crystal, symmetry, case, method, remark, result
4H-SiC, -, "v_C-Cl_C associate, lowest-energy configuration for each charge state", DD-r2SCAN, not checked against measurements, "lowest diagonal component of the elastic dipole tensor in its principal axes, for charge state +3 and a Fermi level at the valence band edge (positive if it swells the crystal) 4.3 eV; intermediate principal value of the elastic dipole tensor (positive = expansive) for charge state +3, Fermi level at the VBM 12.1 eV; highest principal component of the elastic dipole tensor, P_max (charge state +3, Fermi level at the valence band maximum, positive for expansion of the host) 23.4 eV"
HfZrO4, #7, "v_O-Ga_Hf associate, atomically ordered alloy, global-minimum geometry for each charge state q", HSE06, the supercell may bias an open shell's anisotropy; not checked against measurements, "lowest diagonal component of the elastic dipole tensor in its principal axes, for charge state +2 and a Fermi level at the valence band edge (positive if it swells the crystal) -8.7 eV; intermediate principal value of the elastic dipole tensor (positive = expansive) for charge state +2, Fermi level at the VBM -2.0 eV; highest principal component of the elastic dipole tensor, P_max (charge state +2, Fermi level at the valence band maximum, positive for expansion of the host) 0.0 eV"
Si, -, "F_i-v_Si associate, lowest-energy configuration for each charge state", DD-r2SCAN, -, "lowest eigenvalue of the elastic dipole tensor in charge state 0 (positive for lattice expansion) -16.0 eV; P2 (q = 0), elastic dipole tensor eigenvalue with P1 ≤ P2 ≤ P3 (positive for expansion) 0.6 eV; maximum eigenvalue of the elastic dipole tensor Pij for q = 0 (positive = expansive) 7.2 eV"
InGaZnO4, #10, "Ga_Zn center, ordered cations, ground-state configuration in each charge state", DD-r2SCAN, not checked against measurements, "lowest diagonal component of the elastic dipole tensor in its principal axes, for charge state +1 and a Fermi level at the valence band edge (positive if it swells the crystal) -3.4 eV; intermediate principal value of the elastic dipole tensor (positive = expansive) for charge state +1, Fermi level at the VBM -2.5 eV; highest principal component of the elastic dipole tensor, P_max (charge state +1, Fermi level at the valence band maximum, positive for expansion of the host) 3.5 eV"
corundum (Al2O3), -, "Cl_i center, in the lowest-energy configuration along its migration path", PBEsol, a rival form or path lies close; not checked against measurements, "lowest diagonal component of the elastic dipole tensor in its principal axes, for charge state +1 and a Fermi level at the valence band edge (positive if it swells the crystal) 20.8 eV; intermediate principal value of the elastic dipole tensor (positive = expansive) for charge state +1, Fermi level at the VBM 35.1 eV; highest principal component of the elastic dipole tensor, P_max (charge state +1, Fermi level at the valence band maximum, positive for expansion of the host) 39.9 eV"
monoclinic HfO2, #14, "Hf_i center, lowest-energy configuration for each charge state", r2SCAN, not checked against measurements, "lowest diagonal component of the elastic dipole tensor in its principal axes, for charge state +2 and a Fermi level at the valence band edge (positive if it swells the crystal) 9.6 eV; intermediate principal value of the elastic dipole tensor (positive = expansive) for charge state +2, Fermi level at the VBM 22.6 eV; highest principal component of the elastic dipole tensor, P_max (charge state +2, Fermi level at the valence band maximum, positive for expansion of the host) 26.2 eV"
diamond (C), -, "H_i-N_C associate, lowest-energy configuration for each charge state", DD-r2SCAN, -, "lowest diagonal component of the elastic dipole tensor in its principal axes, for charge state +1 and a Fermi level at the valence band edge (positive if it swells the crystal) 2.1 eV; intermediate principal value of the elastic dipole tensor (positive = expansive) for charge state +1, Fermi level at the VBM 2.1 eV; highest principal component of the elastic dipole tensor, P_max (charge state +1, Fermi level at the valence band maximum, positive for expansion of the host) 35.4 eV"
beta-Si3N4, P63/m, "P on Si's site next to P on Si's site, in its lowest form at each charge", r2SCAN, the pair may not be bound; not checked against measurements, "lowest diagonal component of the elastic dipole tensor in its principal axes, for charge state +2 and a Fermi level at the valence band edge (positive if it swells the crystal) -11.6 eV; intermediate principal value of the elastic dipole tensor (positive = expansive) for charge state +2, Fermi level at the VBM -8.5 eV; highest principal component of the elastic dipole tensor, P_max (charge state +2, Fermi level at the valence band maximum, positive for expansion of the host) -7.0 eV"
GaN, -, "H_i-v_Ga associate, lowest-energy configuration for each charge state", HSE06, not checked against measurements, "lowest diagonal component of the elastic dipole tensor in its principal axes, for charge state -1 and a Fermi level at the valence band edge (positive if it swells the crystal) 1.2 eV; intermediate principal value of the elastic dipole tensor (positive = expansive) for charge state -1, Fermi level at the VBM 2.1 eV; highest principal component of the elastic dipole tensor, P_max (charge state -1, Fermi level at the valence band maximum, positive for expansion of the host) 5.5 eV"
bixbyite In2O3, #206, "Pt_i center, in the lowest-energy configuration along its migration path", HSE06, depends on the cell's size; not checked against measurements, "lowest diagonal component of the elastic dipole tensor in its principal axes, for charge state +2 and a Fermi level at the valence band edge (positive if it swells the crystal) 7.1 eV; intermediate principal value of the elastic dipole tensor (positive = expansive) for charge state +2, Fermi level at the VBM 13.0 eV; highest principal component of the elastic dipole tensor, P_max (charge state +2, Fermi level at the valence band maximum, positive for expansion of the host) 29.9 eV"
AlN, -, "C_Al center, lowest-energy configuration for each charge state", HSE06, not checked against measurements, "lowest diagonal component of the elastic dipole tensor in its principal axes, for charge state +1 and a Fermi level at the valence band edge (positive if it swells the crystal) -20.7 eV; intermediate principal value of the elastic dipole tensor (positive = expansive) for charge state +1, Fermi level at the VBM -20.7 eV; highest principal component of the elastic dipole tensor, P_max (charge state +1, Fermi level at the valence band maximum, positive for expansion of the host) -10.3 eV"
khatyrkite (CuAl2), -, Sn_Cu center, r2SCAN, not checked against measurements, "lowest principal elastic dipole moment (positive sign: defect expands the lattice) 12.2 eV; median of the three elastic dipole tensor eigenvalues (positive when the crystal tends to expand) 12.2 eV; highest principal component of the elastic dipole tensor, P_max (positive for expansion of the host) 18.1 eV"
rhombohedral LaAlO3, R-3c, "interstitial H, in the lowest form on its migration path", HSE06, "rough, as the host's stress is far from linear; a rival form or path lies close; not checked against measurements", "lowest diagonal component of the elastic dipole tensor in its principal axes, for charge state +1 and a Fermi level at the valence band edge (positive if it swells the crystal) 1.2 eV; intermediate principal value of the elastic dipole tensor (positive = expansive) for charge state +1, Fermi level at the VBM 3.2 eV; highest principal component of the elastic dipole tensor, P_max (charge state +1, Fermi level at the valence band maximum, positive for expansion of the host) 11.0 eV"
monoclinic Ga2O3, -, "P_i center, in the lowest-energy configuration along its migration path", r2SCAN, not checked against measurements, "lowest diagonal component of the elastic dipole tensor in its principal axes, for charge state +3 and a Fermi level at the valence band edge (positive if it swells the crystal) 19.4 eV; intermediate principal value of the elastic dipole tensor (positive = expansive) for charge state +3, Fermi level at the VBM 22.0 eV; highest principal component of the elastic dipole tensor, P_max (charge state +3, Fermi level at the valence band maximum, positive for expansion of the host) 36.9 eV"
anatase TiO2, I41/amd, "Mn on Ti's site, in its lowest form at each charge", HSE06, the supercell may bias an open shell's anisotropy; not checked against measurements, "lowest eigenvalue of the elastic dipole tensor in charge state 0 (positive for lattice expansion) -5.2 eV; P2 (q = 0), elastic dipole tensor eigenvalue with P1 ≤ P2 ≤ P3 (positive for expansion) -4.3 eV; maximum eigenvalue of the elastic dipole tensor Pij for q = 0 (positive = expansive) -4.3 eV"
cubic Sc2O3, #206, "F_O center, lowest-energy configuration for each charge state", HSE06, not checked against measurements, "lowest diagonal component of the elastic dipole tensor in its principal axes, for charge state +1 and a Fermi level at the valence band edge (positive if it swells the crystal) 0.6 eV; intermediate principal value of the elastic dipole tensor (positive = expansive) for charge state +1, Fermi level at the VBM 1.9 eV; highest principal component of the elastic dipole tensor, P_max (charge state +1, Fermi level at the valence band maximum, positive for expansion of the host) 2.0 eV"
zinc-blende ZnSe, F-43m, "interstitial H, in its lowest form at each charge", DD-r2SCAN, not checked against measurements, "lowest diagonal component of the elastic dipole tensor in its principal axes, for charge state +1 and a Fermi level at the valence band edge (positive if it swells the crystal) 5.6 eV; intermediate principal value of the elastic dipole tensor (positive = expansive) for charge state +1, Fermi level at the VBM 5.6 eV; highest principal component of the elastic dipole tensor, P_max (charge state +1, Fermi level at the valence band maximum, positive for expansion of the host) 8.0 eV"